Q: What does r²SCAN+rVV10 give for one Pt atom on free-standing graphene with a trivacancy (remark: this method missed its lab check)?
A: The binding energy (at its deepest site, against the free atom, positive if bound) is 8.74 eV, the energy relative to bulk Pt (at its deepest site) is -2.63 eV and the energy relative to an adatom on the pristine sheet (at its deepest site) is -6.99 eV.

Task: estimate the PBEsol on rescaled r²SCAN geometries result for the F-S complex formed by replacing two Cu atoms with one F and one S in Cu in No. 225 (108-site supercell, 2.91 Å apart, on lattice sites 2.53 Å apart, sharing no host neighbours) (remark: the same calculation in r2SCAN missed its lab check on indium's pairs in Cu and Ag).
Answer: binding energy (positive if they attract) 0.424 eV

Task: estimate the PBEsol on rescaled r²SCAN geometries result for a pair of substitutional titanium (replacing aluminum) and interstitial nitrogen atoms in Al in No. 225 (4.34 Å pair in a 108-site cell, 1 host atom common to both first shells, N–Al coordination number 4) (remark: not checked against measurements; takes r2SCAN's k-mesh correction, which is too large for this functional; the interaction reaches far, so further shells and periodic images may matter).
Answer: binding energy (positive if they attract) 0.143 eV

Q: What does r²SCAN+rVV10 give for one Mn atom on free-standing monolayer 1H-WSe2 with one Se vacancy in the upper face (remark: this method missed its lab check)?
A: The binding energy (at its deepest site, against the free atom, positive if bound) is 3.31 eV, the energy relative to the free atom (at the transition state for passing through) is 0.32 eV, the energy relative to bulk Mn (at its deepest site) is 0.14 eV, the energy relative to bulk Mn (at the transition state for passing through) is 3.78 eV, the energy relative to an adatom on the pristine sheet (at its deepest site) is -2.80 eV and the energy relative to an adatom on the pristine sheet (at the transition state for passing through) is 0.83 eV.

Task: estimate the r²SCAN+rVV10 result for one V atom on free-standing monolayer 1T-PtSe2 with two Se vacancies, one in each face and as close as they can be (remark: this method missed its lab check; a lower state that displaces an atom of the sheet isn't counted).
Answer: binding energy (at its deepest site, against the free atom, positive if bound) 5.27 eV, energy relative to bulk V (at its deepest site) -0.36 eV and energy relative to an adatom on the pristine sheet (at its deepest site) -2.33 eV

Task: estimate the RPBE on r²SCAN+rVV10 geometries result for In adatom on a free-standing 1H-MoS2 monolayer with a V_S2 column vacancy (top and bottom S of the same column missing) (remark: the same calculation in r2SCAN+rVV10 missed its lab check).
Answer: binding energy (at its deepest site, against the free atom, positive if bound) 1.75 eV, energy relative to the free atom (at the transition state for passing through) 3.17 eV, energy relative to an adatom on the pristine sheet (at its deepest site) -1.08 eV and energy relative to an adatom on the pristine sheet (at the transition state for passing through) 3.84 eV

Task: estimate the RPBE on rescaled r²SCAN geometries result for the interstitial O-O pair in AlRu in No. 221 (CsCl type structure, 108-site supercell, 2.83 Å apart, sharing no host neighbours, each O beside 2 Al) (remark: not checked against measurements; the interaction reaches far, so further shells and periodic images may matter).
Answer: binding energy (positive if they attract) -0.152 eV

Q: What does HSE06+rVV10 on r²SCAN+rVV10 geometries give for one Ag atom on free-standing monolayer h-BN with a 21.8° tilt boundary of pentagons and heptagons, with N-N bonds (remark: the same calculation in r2SCAN+rVV10 missed its lab check)?
A: The binding energy (at its deepest site, against the free atom, positive if bound) is 0.21 eV, the energy relative to the free atom (at the transition state for passing through) is 5.25 eV, the energy relative to an adatom on the pristine sheet (at its deepest site) is -0.03 eV and the energy relative to an adatom on the pristine sheet (at the transition state for passing through) is 5.42 eV.

Task: estimate the r²SCAN+rVV10 on rev-vdW-DF2 geometries result for Al adatom on a free-standing 1H-NbS2 monolayer with a V_S2 column vacancy (top and bottom S of the same column missing) (remark: this method missed its lab check; noisy, as this method makes the sheet falsely magnetic).
Answer: binding energy (at its deepest site, against the free atom, positive if bound) 4.18 eV, energy relative to the free atom (at the transition state for passing through) -2.24 eV, energy relative to an adatom on the pristine sheet (at its deepest site) -0.42 eV and energy relative to an adatom on the pristine sheet (at the transition state for passing through) 1.52 eV

Q: What does rev-vdW-DF2 on r²SCAN+rVV10 geometries give for single Fe atom on freestanding pristine monolayer 1H-MoS2 (remark: the same calculation in r2SCAN+rVV10 missed its lab check)?
A: The binding energy (at its deepest site, against the free atom, positive if bound) is 2.29 eV and the energy relative to the free atom (at the transition state for passing through) is -0.16 eV.

Task: estimate the PBEsol on rescaled r²SCAN geometries result for the interstitial O-O pair in Rh in No. 225 (108-site cell, d(O–O) = 2.65 Å, 1 host neighbor in common, CN(O–Rh) = 4 for each) (remark: not checked against measurements; the interaction reaches far, so further shells and periodic images may matter).
Answer: binding energy (positive if they attract) 0.044 eV

Q: What does RPBE on r²SCAN+rVV10 geometries give for one W adatom on free-standing graphene with an isolated C vacancy at a biaxial tensile strain of 2% (remark: the same calculation in r2SCAN+rVV10 missed its lab check)?
A: The binding energy (at its deepest site, against the free atom, positive if bound) is 8.35 eV, the energy relative to the free atom (at the transition state for passing through) is -4.47 eV, the energy relative to an adatom on the pristine sheet (at its deepest site) is -8.18 eV and the energy relative to an adatom on the pristine sheet (at the transition state for passing through) is -4.31 eV.

Q: What does RPBE on r²SCAN+rVV10 geometries give for one Bi atom on free-standing monolayer 1T-PtS2 with one S vacancy in the upper face (remark: the same calculation in r2SCAN+rVV10 missed its lab check; may not be converged)?
A: The binding energy (at its deepest site, against the free atom, positive if bound) is 2.16 eV, the energy relative to the free atom (at the transition state for passing through) is 0.53 eV, the energy relative to an adatom on the pristine sheet (at its deepest site) is -2.09 eV and the energy relative to an adatom on the pristine sheet (at the transition state for passing through) is 0.61 eV.

Task: estimate the RPBE on r²SCAN+rVV10 geometries result for single W atom on freestanding 1T-HfSe2 monolayer with two Se vacancies at nearest sites on opposite faces (remark: the same calculation in r2SCAN+rVV10 missed its lab check; includes a lasting relaxation of the sheet; the empty opening is metastable).
Answer: binding energy (at its deepest site, against the free atom, positive if bound) 4.62 eV and energy relative to an adatom on the pristine sheet (at its deepest site) -0.78 eV

Task: estimate the HSE06+rVV10 on r²SCAN+rVV10 geometries result for a single Li adatom on suspended graphene with a Stone–Wales (55-77) defect (remark: the same calculation in r2SCAN+rVV10 missed its lab check).
Answer: binding energy (at its deepest site, against the free atom, positive if bound) 1.72 eV, energy relative to the free atom (at the transition state for passing through) 1.69 eV, energy relative to an adatom on the pristine sheet (at its deepest site) -0.39 eV and energy relative to an adatom on the pristine sheet (at the transition state for passing through) 3.01 eV

Task: estimate the HSE06+rVV10 on r²SCAN+rVV10 geometries result for Ir adatom on a free-standing 1H-WS2 monolayer with a V_S2 column vacancy (top and bottom S of the same column missing) (remark: the same calculation in r2SCAN+rVV10 missed its lab check).
Answer: binding energy (at its deepest site, against the free atom, positive if bound) 5.29 eV, energy relative to the free atom (at the transition state for passing through) -2.89 eV, energy relative to an adatom on the pristine sheet (at its deepest site) -2.60 eV and energy relative to an adatom on the pristine sheet (at the transition state for passing through) -0.21 eV